Simulation summary

Compound  Space group  System  Method  Remark  E_surf [J/m2]
trigonal YScSb2 (yttrium scandium antimonide)  P-3m1  (11-20) face, 12.6 Å film  HSEsol  doubtful: it includes the strain energy of another functional's geometry  1.1
full-Heusler NbNi2Sn(110) surface  -  8.7 Å film  HSE12s  doubtful: it includes the strain energy of another functional's geometry  1.8
tetragonal intermetallic AuHf(001) surface  P4/nmm  18.8 Å film  DFT (LDA)  doubtful: it includes the strain energy of another functional's geometry  2.9
Ca3Au2AgIn3  P-62m  (10-10) surface, 20.5 Å film  DFT-PBEsol  -  1.0
VNi2Al3  P4/mmm  (110) surface, 7.8 Å film  DFT (r2SCAN)  -  2.0
Y2Ni6B  Fm-3m  (111) surface, 13.4 Å film  r²SCAN+rVV10  -  1.6
Rh3GeBi2  Cmc21  (100) surface, 11.6 Å film  PET-OMAD-S (machine-learned potential)  -  0.7
hexagonal Y2PdAs2 (yttrium palladium arsenide)  P6_3mc  (10-10) face, 7.4 Å film  PET-OMat-S (machine-learned potential)  -  1.3
MnPdNiGa  I-4m2  (100) surface, 9.5 Å film  r²SCAN+rVV10  -  2.0
rhombohedral Hf2WTiC4 (hafnium tungsten titanium carbide)  R3m  (11-20) face, 4.7 Å film  HSE12s  doubtful: it includes the strain energy of another functional's geometry  3.8
TaMo8  I4/mmm  (110) surface, 6.7 Å film  HISS  doubtful: it includes the strain energy of another functional's geometry  3.7
trigonal KNaTeBr6(11-20) surface  P312  11.0 Å film  DFT-PBEsol  -  0.2
hexagonal intermetallic RhIn2(10-10) surface  P-62m  19.2 Å film  N12  doubtful: it includes the strain energy of another functional's geometry  1.1
tetragonal Pd3Se (palladium selenide)  I-4  (110) face, 14.3 Å film  DFT (LDA)  doubtful: it includes the strain energy of another functional's geometry  1.6
HfSnSe2Te2  C2/m  (010) surface, 7.7 Å film  DFT (r2SCAN)  doubtful: it includes the strain energy of another functional's geometry  0.4
tetragonal intermetallic CaTi2Ga4(100) surface  I4/mmm  10.2 Å film  DFT-PBEsol  -  1.6